CeN4Na2Np in No. 10 / r2SCAN meta-GGA / hole mass (at 13° from c) 1.6 m_e / hole mass (along b) 4.0 m_e / hole mass (at 13° from the normal to the bc plane) 18 m_e
Ca2F7Sr in No. 8 / r2SCAN meta-GGA / hole mass (at 3° from a) 6.4 m_e / hole mass (along b) 9.6 m_e / hole mass (at 3° from the normal to the ab plane) 14 m_e
KNa2GdI6 in C2 / r²SCAN+rVV10 / hole mass (at 2° from a) 1.3 m_e / hole mass (along b) 1.5 m_e / hole mass (at 2° from the normal to the ab plane) 16 m_e
beta-B4NiO7 / r²SCAN+U / hole mass (along b) 1.8 m_e / hole mass (along c) 2.0 m_e / hole mass (along a) 2.9 m_e